Compound	Symmetry	System	Theory	Remark	Result
MnN	I4/m	(110) surface, 5.3 Å film	r2SCAN	-	mean distance to the nearest neighbour 1.785 Å; distance between the film's outermost nuclei 3.670 Å; shortest distance between two atoms 1.759 Å
Nb1 Se4 Te2 Ti2	No. 12	-	MS-PBEl	doubtful: it includes the strain energy of another functional's geometry	formation energy -0.87 eV per atom
Ba2AgGa3	Fmmm	Sr substituting for Ba (next to 2 Ag and 10 Ga), 1 in 8	LDA	-	density of states within about 0.4 eV of the Fermi level 0.695 states/eV per atom
La4 P1 S3	No. 139	-	PBEsol	-	bulk modulus 87 GPa
LaAuO	P4/nmm	(101) surface, 3.5 Å film	r2SCAN+D3(BJ)-ATM	-	surface energy 0.85 J/m²
ordered AlTe$_{0.5}$Se$_{0.5}$	No. 156	Cd$_{Al}$ (site 2 of 4), 1 in every 16 substituted	DD-PBE0	doubtful	net spin moment of the cell 0.500 μB; largest spin moment on one atom 0.041 μB
La1 Rh4 Sb3 Sr2	No. 115	Vac$_{Sr}^{×}$, 30-atom simulation cell	HSE06	-	density of states within about 0.4 eV of the Fermi level 0.495 states/eV per atom
Cd1 S3 Sn2	No. 44	nanosheet, number of layers: 1	r2SCAN+rVV10	doubtful: it relaxed to a cell whose proportions differ from the given one's by over 8%	formation energy -0.52 eV per atom
As1 O8 Sb1 Sc2	No. 2	-	vdW-DF3-opt2	-	volume 11.4 Å³ per atom
C1 N2 Nb2 W1 (11-20)	No. 187	film thickness 4.4 Å	HSE06	-	density of states within about 0.2 eV of the Fermi level 0.472 states/eV per atom
Al1 B1 N1 P1	No. 26	B$_{Al}^{×}$, supercell size: 64 atoms, reference: pure elements	r2SCAN+D3(BJ)-ATM	doubtful: the cell isn't fully relaxed	formation energy 1.96 eV
Al1 Na1 Se2 (110)	No. 122	film thickness 4.7 Å	PBEsol	-	surface energy 0.21 J/m²
Cd1 Cl1 O2 Sb1 (010)	No. 11	film thickness 10.0 Å	HISS+SOC	-	calculated smallest direct gap 4.133 eV
1T-titanium disulfide	-	nanosheet, 3 monolayers	rev-vdW-DF2	-	density of states within about 0.2 eV of the Fermi level 0.162 states/eV per atom
Ge1 Hf1 O8 Ti2	No. 8	In$_{Ti}$ (5-fold site), 1 in every 6 substituted	vdW-DF-C09	-	net spin moment of the cell 1 μB; largest spin moment on one atom 0.788 μB
Hg1 S2 Se1 Zn2 (11-20)	No. 156	film thickness 9.9 Å	HSE06	-	ionization potential 6.33 eV